Ti2AlC (space group R-3m, #166), neutral titanium-on-aluminum antisite (Ti_Al), 28-atom simulation cell by HSE06 -> electronic DOS in a window of about ±0.4 eV centered on the Fermi energy 0.430 states/eV per atom
Y8IrZn2 (space group P-1, #2), neutral iridium self-interstitial (Ir_i), 33-atom simulation cell by r2SCAN -> electronic DOS in a window of about ±0.4 eV centered on the Fermi energy 0.792 states/eV per atom